Q: What does r²SCAN give for Ge (Fd-3m) with B on 1.85% of the Ge sites (8.1×10²⁰ cm⁻³) (periodic array of neutral dopants, at the undoped r2SCAN lattice, no spin-orbit coupling, conduction band edge taken at L) (remark: not checked against measurements)?
A: The ε$_{v}$ − ε$_{F}$ for the undoped host with a jellium background at matched hole concentration is 0.363 eV.

Q: What does r²SCAN give for Si (Fd-3m) with B on 0.781% of the Si sites (3.9×10²⁰ cm⁻³) (periodic array of neutral dopants, at the undoped r2SCAN lattice, no spin-orbit coupling) (remark: not checked against measurements)?
A: The ε$_{v}$ − ε$_{F}$ for the undoped host with a jellium background at matched hole concentration is 0.164 eV.

Task: estimate the TASK on r2SCAN geometries result for bulk Ge (Fd-3m) containing B_Ge defects at a site fraction of 1.56% (6.8×10²⁰ cm⁻³) (neutral dopants in a periodic supercell, undoped r2SCAN lattice parameters, without SOC, CBM taken at L) (remark: not checked against measurements).
Answer: E$_{VBM}$ − E$_{F}$ 0.355 eV and E$_{C}$ − E$_{F}$ 1.103 eV

Q: What does r²SCAN give for SiGe (F-43m) with B replacing 1.56% of the Si atoms (3.7×10²⁰ cm⁻³) (ordered alloy, periodic dopants in charge state q = 0, undoped lattice parameters from r2SCAN, w/o SOC) (remark: not checked against measurements)?
A: The E$_{VBM}$ − E$_{F}$ is 0.190 eV and the E$_{C}$ − E$_{F}$ is 0.953 eV.

Task: estimate the r2SCAN on r2SCAN+rVV10 geometries result for 2H-WS$_{2}$ (P63/mmc) substitutionally doped with tantalum to 7.7×10²⁰ cm⁻³ (4.17% of the tungsten sites) (layered bulk, neutral dopants in a periodic supercell, undoped r2SCAN+rVV10 lattice parameters, without SOC) (remark: not checked against measurements).
Answer: E$_{VBM}$ − E$_{F}$ 0.396 eV and E$_{C}$ − E$_{F}$ 1.500 eV

Q: What does LAK on r2SCAN geometries give for Si3Ge (P-4m2) with B on 12.5% of the Ge sites (1.5×10²¹ cm⁻³) (ordered alloy, periodic array of neutral dopants, at the undoped r2SCAN lattice, no spin-orbit coupling) (remark: not checked against measurements)?
A: The rigid-band Fermi energy measured downward from the valence band edge of the dopant-free host at matched hole density is 0.422 eV and the DOS at the Fermi level in the rigid-band approximation (undoped host, same hole density) is 6e+21 per eV per cm³.

Task: estimate the LAK on r2SCAN geometries result for GaAs (F-43m) with C on 6.25% of the As sites (1.4×10²¹ cm⁻³) (periodic array of neutral dopants, at the undoped r2SCAN lattice, no spin-orbit coupling) (remark: not checked against measurements).
Answer: E$_{VBM}$ − E$_{F}$ 0.315 eV and E$_{C}$ − E$_{F}$ 1.442 eV

Task: estimate the LAK on r2SCAN geometries result for GaAs (F-43m) with Cd replacing 3.7% of the Ga atoms (8.1×10²⁰ cm⁻³) (non-SOC calculation, ordered array of neutral impurities, host at its undoped r2SCAN lattice constants) (remark: not checked against measurements).
Answer: E$_{VBM}$ − E$_{F}$ 0.236 eV and E$_{C}$ − E$_{F}$ 1.530 eV

Task: estimate the r²SCAN result for heavily aluminum-doped 4H-SiC (P6_3mc) with 1.56% silicon-site substitution (7.6×10²⁰ cm⁻³) (neutral dopants periodically arranged on hexagonal sites (4 C neighbors, symmetry 3m), undoped lattice constants from r2SCAN, SOC omitted) (remark: not checked against measurements; another form is close in energy, and other methods may prefer it).
Answer: E$_{VBM}$ − E$_{F}$ 0.119 eV and E$_{C}$ − E$_{F}$ 2.700 eV

Q: What does HSE06 on r2SCAN+rVV10 geometries give for 2H-WS2 (P63/mmc) with Nb on 4.17% of the W sites (7.7×10²⁰ cm⁻³) (bulk layered crystal, periodic array of neutral dopants, at the undoped r2SCAN+rVV10 lattice, no spin-orbit coupling) (remark: not checked against measurements)?
A: The rigid-band Fermi energy measured downward from the valence band edge of the dopant-free host at matched hole density is 0.454 eV and the DOS at the Fermi level in the rigid-band approximation (undoped host, same hole density) is 2.9e+21 per eV per cm³.

Task: estimate the LAK on r2SCAN geometries result for GaAs (F-43m) with Mg replacing 1.56% of the Ga atoms (3.4×10²⁰ cm⁻³) (non-SOC calculation, ordered array of neutral impurities, host at its undoped r2SCAN lattice constants) (remark: not checked against measurements).
Answer: rigid-band Fermi energy measured downward from the valence band edge of the dopant-free host at matched hole density 0.141 eV and DOS at the Fermi level in the rigid-band approximation (undoped host, same hole density) 3.7e+21 per eV per cm³

Task: estimate the LAK on r2SCAN geometries result for SiGe (F-43m) with B on 3.7% of the Si sites (8.7×10²⁰ cm⁻³) (ordered alloy, periodic array of neutral dopants, at the undoped r2SCAN lattice, no spin-orbit coupling) (remark: not checked against measurements).
Answer: E$_{VBM}$ − E$_{F}$ 0.319 eV and E$_{C}$ − E$_{F}$ 1.414 eV